We ran transition-state theory on r²SCAN+rVV10 on a single Mn adatom on Pt(100) (remark: this method missed its lab check on barriers; the prefactor is assumed, and may be tenfold off) and found that its Γ$_{ex}$ per path for adatom exchange with a surface atom at 25 °C is 0.53 s⁻¹, its Γ$_{ex}$ per path for adatom exchange with a surface atom at 100 °C is 200 s⁻¹, its Γ$_{ex}$ per path for adatom exchange with a surface atom at 250 °C is 180000 s⁻¹ and its Γ$_{ex}$ per path for adatom exchange with a surface atom at 400 °C is 7.8e+06 s⁻¹.